formula & space group & method & calculated E_gap [eV] \\
\hline
CrBrF6 & P21, monoclinic & HSE06 hybrid DFT & 4.90 \\